Br2Cs2NpSe2 in No. 139 | r2SCAN+rVV10 | magnetization M: 0.00 μB per atom